## wurtzite AlN in P6_3mc, #186, Ge-on-Al substitution next to a Ca-on-Al substitution, charge +1, spin 1/2, about C1 symmetry, nucleus: N with 3 Al at 1.90 to 1.94 Å and 1 Ca at 2.21 Å, with the most spin
r²SCAN on HSE06 geometries results
remark: in a test radical the isotropic part was over 25% off the all-electron value
¹⁴N Fermi contact hyperfine constant: 43.3 MHz
nitrogen-14 anisotropic hyperfine parameter (A∥ − a)/2: 34.2 MHz